First-principles data

rev-vdW-DF2 predicts that a neutral Mo-site vacancy (next to 2 S and 4 Se) in Mo3ReS6Se2 in Pmm2 (24-atom cell) has a density of states within about 0.4 eV of the Fermi energy of 0.590 states/eV per atom.

PET-OMat-S (machine-learned potential) gives Cs4TeHI in I4mm a C44 of 4.46 GPa, an isotropic Poisson ratio (VRH) of 0.278, a polycrystalline longitudinal sound velocity of 2.033 km s⁻¹, an aggregate shear-wave velocity VS of 1.128 km s⁻¹ and a Debye temperature from elastic wave velocities of 101.9 K.

DFT (PBEsol) gives F on the O site (site 7 of 7) in calcium manganese pyrophosphate (CaMnP2O7) in P-1 (1 in 28) a lattice constant a of 6.508 angstrom, a cell parameter along the b axis of 6.575 angstrom, a c lattice constant of 6.597 angstrom, a mean nearest-neighbor distance dNN of the dopant site of 1.608 angstrom and a volumetric strain based on volume per atom of -0.494 %.

optB88-vdW predicts that Ti2WAl in P4/mmm has a density of states within about 0.2 eV of the Fermi energy of 0.613 states/eV per atom and a mean carrier speed at the Fermi energy of 3.861 10⁵ m/s.

DFT (r2SCAN) gives a neutral C interstitial in LaPdIn4Ga2 in P4/mmm (32-atom cell) a density of states within about 0.4 eV of the Fermi energy of 0.316 states/eV per atom.

PET-OMat-S (machine-learned potential) predicts that Nb8Ta3AlMo4 in Pm-3m has a bulk elastic modulus of 187 GPa.

HISS predicts that CoPdAs6 in C2/m (remark: doubtful) has a density of states within about 0.4 eV of the Fermi energy of 0.285 states/eV per atom.

hybrid DFT (HSE06) predicts that trigonal GST-147 has a calculated maximum gap around the Fermi energy of 0.456 eV and a calculated HOMO-LUMO energy gap ΔEHL of 0.456 eV. Measurements on GeSb4Te7 (amorphous) find an optical gap of 0.5 eV (film, optical transmission).

hybrid DFT (HSE06) predicts that a neutral Zr-on-Al antisite in ZrCr2Al4 in I4/mmm (28-atom cell) has a density of states within about 0.4 eV of the Fermi energy of 0.429 states/eV per atom.

PET-MAD-S 1.6 (machine-learned potential) gives Be2HgZnTe4 in P3m1 an arithmetic mean of the Voigt and Reuss shear moduli of 24.53 GPa, a Hill Young's modulus EH of 62.82 GPa, a C11 of 76.50 GPa, a C12 of 31.03 GPa, a C13 of 26.74 GPa and a C33 of 111.6 GPa.

DFT (PBEsol) predicts that the AuSn(001) surface in Pnma (8.3 Å film) has an electron work function of 4.49 eV.

GAM predicts that Ca on the Ba site (14-fold site) in Ba5Ag3 in P63/mcm (1 in 20) has a density of states within about 0.4 eV of the Fermi energy of 0.999 states/eV per atom.